Simulation summary

With PET-MAD-S 1.6+D3(BJ) (machine-learned potential), we obtain for MgCdSTe (Pmm2) (-1.5% equibiaxial strain in (001)) a strain energy per atom of 1.784 meV/atom and an average in-plane stress (tensile positive) of -0.701 GPa.
Calculations on ordered Mg0.75Zn0.25O (P4/mmm) (-4.5% axial strain in the [100] direction) with PET-MAD-S 1.6 (machine-learned potential) yield a strain energy per atom of 19.95 meV/atom and a uniaxial normal stress (compression negative) of -15.73 GPa.
Calculations on GaAlB2P4 (Amm2) (-3% equibiaxial strain in (001)) with PBEsol+D3(BJ) yield a strain energy per atom of 20.59 meV/atom and an average in-plane stress (tensile positive) of -7.285 GPa.
Calculations on MgZn2O3 (P3m1) (+1.5% equibiaxial strain in (0001)) with r²SCAN yield a strain energy per atom of 4.079 meV/atom and an average in-plane stress (tensile positive) of 3.878 GPa.
With r²SCAN, we obtain for Ba2AuP (Fm-3m) (+1.5% equibiaxial strain in (111)) a strain energy per atom of 2.899 meV/atom and an average in-plane stress (tensile positive) of 0.995 GPa.
With PET-OMat-S (machine-learned potential), we obtain for AlPbO3 (P-31m) (-0.5% uniaxial strain along [11-20]) a strain energy per atom of 0.196 meV/atom and a uniaxial normal stress (compression negative) of -0.792 GPa.
With rVV10, we obtain for ordered W0.75Mo0.25Se2 (P-6m2) (-2.4% equibiaxial strain in (0001)) a strain energy per atom of 16.49 meV/atom and an average in-plane stress (tensile positive) of -5.357 GPa.
Calculations on TaAsO5 (P4/nmm) (-3.6% axial strain in the [110] direction) with r2SCAN+rVV10 yield a strain energy per atom of 8.111 meV/atom and a uniaxial normal stress (compression negative) of -5.561 GPa.
Calculations on Sr3Sc2O6 (I4/mmm) (-2.4% equibiaxial strain in (001)) with r²SCAN (remark: doubtful: two programs disagree under PBEsol) yield a strain energy per atom of 13.65 meV/atom.
Calculations on Cs2AgRhCl6 (P-3m1) (-1% equibiaxial strain in (10-10)) with r²SCAN yield a strain energy per atom of 0.486 meV/atom and an average in-plane stress (tensile positive) of -0.268 GPa.
With HISS, we obtain for WSe3 (Im-3) (-2% equibiaxial strain in (001)) a strain energy per atom of -6.734 meV/atom and an average in-plane stress (tensile positive) of -2.088 GPa.
With MACE-MPA-0 (machine-learned potential), we obtain for delafossite CuInO2 (R-3m) (-1.5% axial strain in the [11-20] direction) a strain energy per atom of 1.112 meV/atom and a uniaxial normal stress (compression negative) of -1.660 GPa.
Calculations on L12 Fe3Ga (+1% equibiaxial strain in (001)) with PET-OMat-S (machine-learned potential) yield a strain energy per atom of 0.748 meV/atom and an average in-plane stress (tensile positive) of 0.883 GPa.
Calculations on Al2PSb (R3m) (+1.2% biaxial strain in the (0001) plane) with r²SCAN yield a strain energy per atom of 3.242 meV/atom and an average in-plane stress (tensile positive) of 1.727 GPa.
With GGA-PBEsol, we obtain for Mg2Ga3AlO8 (R3m) (-1.5% equibiaxial strain in (0001)) a strain energy per atom of 5.568 meV/atom and an average in-plane stress (tensile positive) of -5.990 GPa.
With EAM (force field), we obtain for TaAu5 (C2/m) (+3% biaxial strain in the (001) plane) (remark: doubtful: it relaxed to a cell whose proportions differ from the given one's by over 8%) a strain energy per atom of 16.48 meV/atom and an average in-plane stress (tensile positive) of 4.781 GPa.
With r2SCAN+D3(BJ), we obtain for Ge2STe3 (Cm) (+0.8% biaxial strain in the (001) plane) (remark: doubtful: a label or description may not fit the structure that was computed) a strain energy per atom of 0.621 meV/atom and an average in-plane stress (tensile positive) of 0.390 GPa.
With GGA-PBEsol, we obtain for SnGeSi6 (Pmm2) (+3% shear strain between [010] and [001]) a strain energy per atom of 3.813 meV/atom and a σ_shear of 1.860 GPa.
With GGA-PBEsol, we obtain for Ca2Sn3O8 (C2/m) (+1% uniaxial strain along [010]) a strain energy per atom of 0.719 meV/atom and a uniaxial normal stress (compression negative) of 1.661 GPa.
Calculations on theta-Al2O3 (+2% equibiaxial strain in (001)) with LDA yield a strain energy per atom of 8.802 meV/atom and an average in-plane stress (tensile positive) of 7.936 GPa.
With r2SCAN+SOC, we obtain for epsilon-Ag3Sn (Pmmn) (-0.75% uniaxial strain along [010]) a strain energy per atom of 0.216 meV/atom and a uniaxial normal stress (compression negative) of -0.598 GPa.
With LDA, we obtain for BaSr2CaSe4 (Cmmm) (+0.75% equibiaxial strain in (010)) a strain energy per atom of 1.073 meV/atom and an average in-plane stress (tensile positive) of 0.931 GPa.
Calculations on Cs5AgCl4 (I4/mmm) (+1.6% strain along the [001] axis, no transverse cell relaxation) with r2SCAN+SOC yield a strain energy per atom of 0.949 meV/atom and a uniaxial normal stress (compression negative) of 0.407 GPa.
Calculations on Ti2AlN (P63/mmc) (+0.5% equibiaxial strain in (0001)) with CHGNet 0.3.0 (machine-learned potential) yield a strain energy per atom of 0.390 meV/atom and an average in-plane stress (tensile positive) of 0.827 GPa.
With GGA-PBEsol, we obtain for AgCuIn2Se4 (I-4) (+1.5% shear strain between [001] and [100]) a strain energy per atom of 0.437 meV/atom and a σ_shear of 0.370 GPa.
With r²SCAN, we obtain for MgCd2Be2Te5 (I-4m2) (applied [001]–[110] shear of +2.25%) a strain energy per atom of 1.076 meV/atom and a σ_shear of 0.516 GPa.
With r²SCAN, we obtain for RbInSe (Cmcm) (+2% axial strain in the [010] direction) a strain energy per atom of 1.660 meV/atom and a uniaxial normal stress (compression negative) of 0.758 GPa.
Calculations on ordered Ge0.25Si0.75 (P-6m2) (-3% equibiaxial strain in (0001)) with GGA-PBEsol yield a strain energy per atom of 26.31 meV/atom and an average in-plane stress (tensile positive) of -7.130 GPa.
With r²SCAN, we obtain for zincblende Si0.5Ge0.5 (F-43m) (applied [001]–[110] shear of +1.2%) a strain energy per atom of 0.754 meV/atom and a σ_shear of 0.935 GPa.
Calculations on MgMoN2 (P63/mmc) (+1% axial strain in the [0001] direction) with TM yield a strain energy per atom of 1.433 meV/atom and a uniaxial normal stress (compression negative) of 5.004 GPa.
With GGA-PBEsol, we obtain for CO2 (C2) (-3% equibiaxial strain in (001)) a strain energy per atom of 15.35 meV/atom and an average in-plane stress (tensile positive) of -9.159 GPa.
Calculations on Ba2WO5 (Pnma) (+1% axial strain in the [001] direction) with PET-MAD-S 1.6 (machine-learned potential) yield a strain energy per atom of 0.562 meV/atom and a uniaxial normal stress (compression negative) of 1.156 GPa.